Simulation summary

Crystal & System & Theory & Remark & Result \\
\hline
aqueous oxidation of the Si-Si bond of Si(OH)3-SiH3 (a cluster model of silicon) by peracetic acid with HF & 3 additional explicit water molecules, 1 M preassociated etchant, stepwise oxidation & ωB97M-V/SMD//B3LYP-D4 & this method missed its lab check & largest free energy barrier at 25 °C measured from the reactants or any preceding minimum 81.6 kJ mol⁻¹; log10 of the reaction rate per bond in 1/s from the Eyring equation at 25 °C with the preassociated etchant complex at 1 M -1.5 \\
the aqueous cleavage of the Si-O bond of Si(OH)3-OSiH3 (a cluster model of SiO2) by F⁻ & 1 further explicit water, etchant at 1 mol/L, associative path & PBE0-D3(BJ)/SMD//B3LYP-D4 & this method missed its lab check; with so few waters the separated reactants lie too high, so the etchant seems too reactive & largest free energy barrier at 25 °C measured from the reactants or any preceding minimum 43.4 kJ mol⁻¹; log10 of the Eyring rate constant per bond (s⁻¹) at 25 °C and 1 M etchant 5.2 \\
cleavage of the Si–N bond of the silicon nitride cluster model SiF$_{3}$-NH$_{2}$ by HF in aqueous solution & associative attack at 1 molar etchant, with 3 more water molecules included explicitly & r2SCAN-D4/SMD//B3LYP-D4 & this method missed its lab check; ωB97M-V's Si-N barriers are far below those from measured etch rates & largest free energy barrier at 25 °C measured from the reactants or any preceding minimum 67.9 kJ mol⁻¹; log10 of the Eyring rate constant per bond (s⁻¹) at 25 °C and 1 M etchant 0.9 \\
aqueous-phase hydrolysis of the Hf-O linkage by H$_{3}$O⁺ in the Hf(OH)$_{3}$-OHf(OH)$_{3}$ cluster representing HfO$_{2}$ & 1 further explicit water, etchant at 1 mol/L, hydrolysis & ωB97M-V/SMD//B3LYP-D4 & this method missed its lab check; the metal has fewer neighbors than in many solids, so may react far more easily than its film; the metal may hold too few waters; with so few waters the separated reactants lie too high, so the etchant seems too reactive; ωB97M-V's barriers on metals are below measured ones; forms with a further bridge, which can be much lower, were left out & largest free energy barrier at 25 °C measured from the reactants or any preceding minimum 60.8 kJ mol⁻¹; log10 of the Eyring rate constant per bond (s⁻¹) at 25 °C and 1 M etchant 2.1 \\